DFT results

Within r2SCAN meta-GGA, AlAgCoTa [F-43m, #216] (cell parameters taken from TaRuAgAl) is found to have a largest spin moment on one atom of 1.325 μB.
Within MACE-MPA-0 (machine-learned potential), WCd3N4 [I-42m, #121] is found to have an elastic constant C44 of 44.07 GPa, a Poisson's ratio (Hill average) of 0.369, a longitudinal speed of sound in a polycrystal of 4.520 km/s, a transverse speed of sound in a polycrystal of 2.059 km/s and an elastic Debye temperature of 275.4 K.
Na3Ba3P2Bi [P-62m, #189] (at p = 3 GPa) was studied in vdW-DF3-opt2, where its hole mass (harmonic mean over directions) equals 0.295 m_e.
Within DFT-LDA, Sn2LiCl5 [P1, #1] (remark: doubtful: it includes the strain energy of another functional's geometry) is found to have a formation energy of -1.34 eV per atom.
Within EAM (force field), Pt4Pd4Fe [C2/m, #12] is found to have a shear modulus (Hill average) of 68.21 GPa, a Young's modulus (Hill average) of 188.2 GPa, a Poisson's ratio (Hill average) of 0.380, a longitudinal speed of sound in a polycrystal of 4.655 km/s, a transverse speed of sound in a polycrystal of 2.050 km/s and an elastic Debye temperature of 283.6 K.
Within HSE06 hybrid DFT, chromium disilicide [Fddd, #70] (+1.12% shear, axes [010] and [100]) is found to have a calculated smallest direct gap of 1.089 eV, a median energy of the optical transitions of 4.168 eV, an energy relative to the unstrained cell of 0.862 meV/atom and a shear stress of 2.178 GPa. Experimentally, unstrained CrSi2 (P6222) has a smallest direct gap of 0.67 eV (optical absorption).
NbTaN [P4/nmm, #129] was studied in PET-OMat-S (machine-learned potential), where its formation energy equals -0.72 eV per atom.
Within vdW-DF2, C10O10Re2 [C2/c, #15] (remark: doubtful) is found to have an electron effective mass of 2.31 electron masses.
rocksalt rubidium fluoride [Fm-3m, #225] (uniaxially strained by +2% along [001], zero transverse strain) was studied in r2SCAN meta-GGA (remark: doubtful), where its hole mass (harmonic mean over directions) equals 2.873 m_e.
Ti3Mo5 [P4/mmm] was studied in r2SCAN meta-GGA, where its volume equals 15.7 Å³ per atom.
MgHf3N4 [I4/mmm] was studied in PET-MAD-S 1.6 (machine-learned potential), where its volume equals 11.3 Å³ per atom.
Within HSE06+D3, C4Cl3CoO4Si [R3, #146] (uniaxial strain ∥ [11-20]: +1.5%) is found to have a lattice constant c of 8.969 Å, a density of 1.945 g/cm³, a mean distance to the nearest neighbour of 1.469 Å, a shortest distance from O to its first shell of neighbours of 1.135 Å, a longest distance from O to its first shell of neighbours of 1.142 Å and a mean transverse strain of -0.554 %.
Ir3Fe [Pm-3m, #221] was studied in TM (remark: not the ground state; doubtful), where its density of states within about 0.2 eV of the Fermi level equals 1.107 states/eV per atom and its mean Fermi velocity equals 5.167 10⁵ m/s.
Within AM05, Tl2Ba3O6 [I4/mmm, #139] (remark: doubtful: it includes the strain energy of another functional's geometry) is found to have a formation energy of -1.69 eV per atom.
GeSi4C2 [R3m] (+1.5% biaxial strain in the (0001) plane) was studied in DFT (PBEsol) (remark: doubtful), where its energy relative to the unstrained cell equals 2.341 meV/atom.
Within vdW-DF-cx, Al4PtRu3 [R-3m, #166] (remark: doubtful: it includes the strain energy of another functional's geometry) is found to have a formation energy of -0.78 eV per atom.
C4H6N4O3Se2 [P-1, #2] was studied in r2SCAN+D3(BJ)-ATM, where its electron effective mass equals 2.85 electron masses.
Within DFT (PBEsol), ZnHg3Te4 [Amm2, #38] is found to have a shear modulus (Hill average) of 15.43 GPa, a Young's modulus (Hill average) of 41.41 GPa, a Poisson's ratio (Hill average) of 0.342, a longitudinal speed of sound in a polycrystal of 2.936 km/s, a transverse speed of sound in a polycrystal of 1.440 km/s and an elastic Debye temperature of 150.4 K.
Au2Se [P-3m1] was studied in DFT (PBEsol), where its volume equals 19.5 Å³ per atom.
Ga2Al2N3As [P3m1, #156] (uniaxial strain ∥ [0001]: -3.6%) was studied in r2SCAN meta-GGA, where its lattice constant a equals 3.364 Å, its lattice constant c equals 10.77 Å, its density equals 4.883 g/cm³, its mean distance to the nearest neighbour equals 1.950 Å, its shortest distance from As to its first shell of neighbours equals 2.270 Å and its longest distance from As to its first shell of neighbours equals 2.388 Å.
BaCu3O4 [Cmmm] was studied in DFT (PBEsol) (remark: doubtful), where its magnetic moment equals 0.03 μB per atom.
scheelite-type potassium tetraoxotechnetate(VII) (-1.6% equibiaxial strain in (001)) was studied in DFT (PBEsol) (remark: without LO-TO splitting), where its highest zone-center phonon equals 924 cm⁻¹.
MgPb3Se4 [R-3m, #166] (uniaxial strain ∥ [1-100]: -1.5%) was studied in r2SCAN meta-GGA, where its lattice constant a equals 4.189 Å, its lattice constant c equals 42.32 Å, its density equals 7.380 g/cm³, its mean distance to the nearest neighbour equals 2.951 Å, its shortest distance from Pb to its first shell of neighbours equals 3.043 Å and its longest distance from Pb to its first shell of neighbours equals 3.092 Å.
Within MACE-MPA-0 (machine-learned potential), Rh7Ni2 [P-31m] is found to have a volume of 13.6 Å³ per atom.